crystal  space group  case  theory  remark  result
tetragonal Ag4 Nb1  I4/m, no. 87  biaxially strained by -3% in the (001) plane  DFT-r2SCAN  without LO-TO splitting  highest Γ-point phonon frequency 194 cm^-1
rhombohedral Cd3 Mg1 S2 Se2  R3m, no. 160  pressure: 6 GPa  DFT-r2SCAN  -  computed E$_{gap}$ 1.51 eV
monoclinic Al1 In3 Sb4  Pm, no. 6  -  r²SCAN+rVV10  -  computed E$_g$^dir 0.437 eV
ZrSi2C3  Imm2  -3% uniaxial strain along [010]  DFT-r2SCAN  -  frequency of the lowest Γ-point optical mode (negative values denote imaginary frequencies) 170.1 cm^-1
V2WO8  Cm  -  r²SCAN0  -  computed E$_g$^dir 4.012 eV
Y2Ni2In  Immm  -  PET-OMat-S (machine-learned potential)  -  frequency of the lowest Γ-point optical mode (negative values denote imaginary frequencies) 96.61 cm^-1
Fe4Ir  I4/m  +3% uniaxial strain along [110]  PBEsol+SOC  -  DOS within ~0.2 eV of E$_F$ 0.816 states/eV per atom; largest single-site spin moment (m$_{max}$) 2.592 μ_B; maximum absolute m$_{orb}$ over all atomic sites 0.096 μ_B
tetragonal Cu1 Ga2 Hf1  P4/mmm, no. 123  -  BLYP  -  cell volume per atom 16.9 Å3/atom
rhombohedral Ni1 O3 Sn1  R$\bar{3}$, no. 148  ε_[11$\bar{2}$0] = -2.25%, uniaxial  r²SCAN+rVV10  -  largest single-site spin moment (m$_{max}$) 1.691 μ_B
rhombohedral Mg4 O1 Te3  R3m, no. 160  -  MACE-MPA-0 (machine-learned potential)  -  cell volume per atom 28.9 Å3/atom
rhombohedral La1 Mg2 Nb1 O6  R3, no. 146  -  DFT-PBEsol  -  elastic Debye temperature θ$_D$ 494.7 K
cubic Os1 P1 Pd1  F$\bar{4}$3m, no. 216  -  DFT-PBEsol  -  frequency of the lowest Γ-point optical mode (negative values denote imaginary frequencies) 218.2 cm^-1
cubic Ca6 Hf1 S8  Fm$\bar{3}$m, no. 225  -  PET-OMat-S (machine-learned potential)  -  formation energy from the elements -2.05 eV atom⁻¹
trigonal Pt2 S5 Se1 Zr1  P3m1, no. 156  -  HSE06+D3(BJ)  doubtful: the gap is so narrow that the bands may be crossed or inverted  computed E$_{gap}$ 0.09 eV
Ga2S2Se  Cc  -  DFT-r2SCAN  -  formation energy from the elements -0.79 eV atom⁻¹
monoclinic Al2 Ga1 N4 Sc1  Pm, no. 6  pressure: 4 GPa  DSH  -  computed E$_{gap}$ 4.92 eV
orthorhombic Cu1 P1 Pt1 Se2  Cmc2$_1$, no. 36  -  DFT-PBEsol  -  formation energy from the elements -0.40 eV atom⁻¹
tetragonal Hg1 Te2 Zn1  I$\bar{4}$2d, no. 122  pressure: 4.5 GPa  Stillinger-Weber (force field)  -  frequency of the lowest Γ-point optical mode (negative values denote imaginary frequencies) 58.36 cm^-1
orthorhombic Mg2 N3 P1  Cmc2$_1$, no. 36  -  r²SCAN+D4  -  mean high-frequency relative permittivity 3.970; directionally averaged long-wavelength refractive index 1.992
orthorhombic Ag4 Al1  Immm, no. 71  pressure: 15 GPa  DFT-PBEsol  without LO-TO splitting  highest Γ-point phonon frequency 277 cm^-1
orthorhombic Au1 Ti1 Zr1  Imma, no. 74  -  DFT-PBEsol  -  DOS within ~0.2 eV of E$_F$ 1.318 states/eV per atom; Voigt–Reuss–Hill shear modulus 58.34 GPa; E$_{Hill}$ 154.2 GPa; orientationally averaged unscreened plasma frequency 3.513 eV; orientation-averaged ρλ product 10.43 10⁻¹⁶ Ω m²; VRH Poisson's ratio 0.322
tetragonal Mo1 O8 Si1 Y2  I$\bar{4}$, no. 82  -  DFT (LDA)  doubtful: it includes the strain energy of another functional's geometry  formation energy from the elements -3.31 eV atom⁻¹
rhombohedral Lu2 Ni3 Ru1  R$\bar{3}$m, no. 166  biaxially strained by -3.6% in the (10$\bar{1}$0) plane  DFT-PBEsol  -  DOS within ~0.2 eV of E$_F$ 0.895 states/eV per atom; strain-induced change in total energy 31.79 meV per atom; mean biaxial stress (tension positive) -10.27 GPa
orthorhombic Al2 As3 In3 P2  Imm2, no. 44  -  DFT-PBEsol  -  CBM effective mass 0.06 m0
tetragonal Ga1 Mg1 Pt2  P4/mmm, no. 123  -  DFT-r2SCAN  -  K$_0$ 171 GPa
orthorhombic Cd1 O3 Sn1  Cmcm, no. 63  -  N12  -  cell volume per atom 12.0 Å3/atom
rhombohedral Be1 K3 Rb1 Sb2  R3m, no. 160  -  DFT-HSE06  -  computed E$_g$^dir 1.644 eV
tetragonal Ir1 Ta2 W2  I4/mmm, no. 139  -  MS-B86bl  -  formation energy from the elements -0.21 eV atom⁻¹
CdSn4SeTe4  I4mm  -  DFT-r2SCAN  -  DOS within ~0.2 eV of E$_F$ 0.090 states/eV per atom
trigonal Bi4 In6 P1 Sb1  P3m1, no. 156  -  PET-MAD-S 1.6 (machine-learned potential)  -  formation energy from the elements -0.10 eV atom⁻¹
tetragonal Ge1 Ir4 Si1  P4mm, no. 99  -  DFT-PBEsol  -  DOS within ~0.2 eV of E$_F$ 1.040 states/eV per atom; orientationally averaged unscreened plasma frequency 3.500 eV; Drude plasma frequency for light polarized in the basal plane 3.456 eV; ω$_p$ ∥ c 3.584 eV; orientation-averaged ρλ product 11.04 10⁻¹⁶ Ω m²; basal-plane resistivity scaling figure of merit (ρ$_{0λ}$) 10.43 10⁻¹⁶ Ω m²
Lu3NbO7  Cmcm  -  DFT-r2SCAN  -  cell volume per atom 12.5 Å3/atom